rutile GeO2 [P42/mnm, tetragonal] | PBEsol+D3(BJ) (remark: doubtful: it includes the strain energy of another functional's geometry) | ΔE relative to Pa-3: -118.2 meV atom⁻¹